First-principles data

SnGeSi<sub>2</sub> (I-42d) was studied in HSE06, where its lattice thermal conductivity along a at 300 K by the Boltzmann equation in HSE06 equals 59.17 W/(m K), its lattice thermal conductivity along b at 300 K by the Boltzmann equation in HSE06 equals 59.17 W/(m K), its lattice thermal conductivity along c at 300 K by the Boltzmann equation in HSE06 equals 52.85 W/(m K), its free path beyond which half of the heat is carried at 300 K by the Boltzmann equation in HSE06 equals 706.9 nm, its mean lattice thermal conductivity with one isotope of each element at 300 K by the Boltzmann equation in HSE06 equals 73.12 W/(m K) and its share of the heat-carrying phonons' scattering that is by four-phonon collisions at 300 K by the Boltzmann equation in HSE06 equals 10.0 %.
Within r2SCAN+rVV10, InSbS4 (P2/m) is found to have a calculated Kane energy of the transition across the least direct gap of 0.00 eV.
WVO<sub>4</sub> (Pbcn) was studied in r2SCAN+U, where its density equals 7.79 g/cm³, its energy above competing phases equals 51 meV/atom and its states at Fermi level equals 0.06 per eV per atom.
Within r2SCAN, Ti2ON (P4/mmm) is found to have a ratio of the second-greatest to the greatest of the three principal plasma energies of 0.91, a share of sunlight that a flat surface absorbs of 15 %, a transmittance of daylight through a film 10 nm thick of 51 %, a plasmonic quality −ε1/ε2 at 633 nm of 3.56, a reflectance at 633 nm of 88 % and a mean ε2 of the transitions between bands from 800 to 2500 nm of 29.2.
Within HSE06, SnBe<sub>2</sub>SiAs<sub>4</sub> (I-4) is found to have a calculated band gap of 1.31 eV.
Within r2SCAN, Mn<sub>2</sub>WB<sub>4</sub> (Immm) is found to have a density of 9.37 g/cm³, an energy above competing phases of 37 meV/atom, a cohesive energy of 5.99 eV/atom and a states at Fermi level of 0.30 per eV per atom.
Ti<sub>2</sub>Sc<sub>2</sub>N<sub>3</sub> (R-3m) (double counting: following, bands: r2scan, kelvin: 600) was studied in r2SCAN+DMFT at 600 K, where its resistivity's change with a tenth of the assumed scattering rate equals 86 %.
Cu<sub>2</sub>SrO<sub>2</sub> (I4<sub>1</sub>/amd) (temperature: 300) was studied in PET-MAD, anharmonic (SCPH), on a structure that the potential relaxed and DFT didn't, where its anharmonicity σ, without zero-point motion, at 300 K by SCPH in a learned potential equals 0.25.
Ga<sub>9</sub>Ru<sub>5</sub>Ca<sub>2</sub> (I4/mmm) was studied in r2SCAN, where its bulk modulus equals 136 GPa.
Within r2SCAN+rVV10, Al2Te3 (Cc) is found to have a lattice thermal conductivity along a at 300 K by the Boltzmann equation in r2SCAN of 3.02 W/(m K), a lattice thermal conductivity along b at 300 K by the Boltzmann equation in r2SCAN of 2.67 W/(m K), a lattice thermal conductivity along c at 300 K by the Boltzmann equation in r2SCAN of 4.11 W/(m K), a free path beyond which half of the heat is carried at 300 K by the Boltzmann equation in r2SCAN of 66.1 nm, a mean lattice thermal conductivity with one isotope of each element at 300 K by the Boltzmann equation in r2SCAN of 3.30 W/(m K) and a share of the heat-carrying phonons' scattering that is by four-phonon collisions at 300 K by the Boltzmann equation in r2SCAN of 11.5 %.
Within r2SCAN, Zn<sub>2</sub>TeO<sub>5</sub> (Pna2<sub>1</sub>) is found to have a formation energy of -1.30 eV per atom.
Within r2SCAN, GaTa<sub>3</sub>C<sub>2</sub> (P6<sub>3</sub>/mmc) is found to have a volume of 13.1 Å³ per atom.